Computed values

Crystal & Symmetry & Case & Theory & Remark & Result & experiment \\
\hline
rhombohedral Be$_3$MgS$_2$Te$_2$ & R3m & - & r²SCAN & - & volume 21 Å³ per atom & - \\
orthorhombic CaCuOS & Pmmm & at a pressure of 5 GPa & PBE & - & lattice constant a 3.534 Å; lattice constant b 4.081 Å; lattice constant c 4.354 Å; density 4.012 g/cm³; mean distance to the nearest neighbour 2.239 Å; shortest distance from Ca to its first shell of neighbours 2.699 Å & - \\
hexagonal CdS & P6$_3$/mmc & (11$\bar{2}$0) biaxial strain, ε = +2% & PBEsol & - & calculated smallest direct gap 0.230 eV & unstrained CdS (P63mc): band gap = 2.4 eV (bulk) \\
orthorhombic Zr$_2$O$_3$S & Pmm2 & +2% biaxial strain in (001), no Poisson relaxation & PBE & - & mean distance to the nearest neighbour 2.122 Å; shortest distance from S to its first shell of neighbours 2.603 Å; longest distance from S to its first shell of neighbours 2.799 Å & - \\
hexagonal HfRhGe & P$\bar{6}$2m & - & PET-OMAD-S (machine-learned potential) & - & volume 16 Å³ per atom & - \\
orthorhombic Ga$_5$P$_2$As$_2$Sb & Imm2 & - & PBEsol & - & volume 23 Å³ per atom & - \\
WMoO6 & P4cc & +0.75% uniaxial strain along [001] & PBEsol & doubtful & hole mass (harmonic mean over directions) 1.823 m_e & - \\
orthorhombic SnGeO$_4$ & Cmmm & (001) biaxial strain, ε = +1% & rigid-ion Morse (force field) & without LO-TO splitting & highest zone-center phonon 894 cm⁻¹ & - \\